Compound & Space group & Case & Functional & Remark & ⁷³Ge principal hyperfine coupling constant of smallest magnitude [MHz] & ⁷³Ge hyperfine principal value A$_2$ (ordered by magnitude) [MHz] & ⁷³Ge A-tensor eigenvalue of largest magnitude [MHz] \\
\hline
zinc-blende SiGe & F-43m & Fe on Si's site, an ordered alloy, charge -1, spin 5/2, about Td symmetry, nucleus: Ge with 4 Si at 2.39 to 2.40 Å, 6.06 Å from the atom with the most spin, mean of 12 alike & DFT-HSE06 & the ground state is unsure; the isotropic part lacks core polarization & -1.02 & -1.05 & -1.63 \\
α-quartz GeO2 & P3121 & Al on Ge's site next to a vacancy of O, charge 0, spin 1/2, about C1 symmetry, nucleus: Ge with 3 O at 1.76 to 1.78 Å, with the most spin & DFT-HSE06 & the isotropic part lacks core polarization & -622 & -623 & -690 \\